First-principles data

- (0001) intermetallic Ta3Mo4 surface [R-3m], 6.5 Å film: GGA-PBEsol workfunction 3.87 eV
- (11-20) intermetallic BaPdAgZn surface [R3m], 6.7 Å film: r²SCAN+D3(BJ)-ATM workfunction 3.06 eV
- Y3Se2 [R-3m], (11-20) surface, 3.9 Å film: GGA-PBEsol workfunction 3.13 eV
- (100) intermetallic LaYBi surface [P4/nmm], 4.6 Å film: GGA-PBEsol workfunction 3.01 eV
- strontium aluminum hydride (SrAl2H2) [P-3m1], (11-20) face, 6.8 Å film: HSE workfunction 3.52 eV
- copper zirconium telluride (Cu2ZrTe3) [C2/m], (001) face, 14.3 Å film: BEEF-vdW workfunction 4.43 eV
- lanthanum yttrium selenide (LaY4Se5) [R-3m], (11-20) face, 6.1 Å film: HSEsol workfunction 2.62 eV
- (100) intermetallic LaRhGa3 surface [I4mm], 4.3 Å film: GGA-PBEsol workfunction 3.99 eV
- (110) intermetallic Ti3VCo4 surface [P4/mmm], 10.4 Å film: r²SCAN (remark: doubtful) workfunction 4.22 eV
- molybdenum nitride (Mo3N2) [R-3c], (10-11) face, 8.3 Å film: r²SCAN+SOC workfunction 4.04 eV
- YbNi2P2 [I4/mmm], (100) surface, 5.8 Å film: GGA-PBEsol workfunction 4.07 eV
- (101) intermetallic Ir4Al surface [I4/m], 9.7 Å film: r²SCAN workfunction 4.89 eV
- (110) intermetallic Ti3TaNb surface [C2/m], 9.6 Å film: HSE workfunction 3.64 eV
- intermetallic MgIr2Zn6, (11-20) slab, about 7 Å thick ({10-10} on the underlying hexagonal axes), with Ag for the outermost Zn: r²SCAN workfunction 4.08 eV
- (100) intermetallic Nb5W2 surface [I4/mmm], 8.0 Å film: r²SCAN workfunction 3.75 eV
- (10-10) intermetallic Zr6Ga2Al surface [P-62m], 19.5 Å film: OFR2 workfunction 3.63 eV